r2SCAN+rVV10 predicts that Cu2MgSnTe4 [I-4] has a magnetic moment per atom of 0.00 μ_B/atom.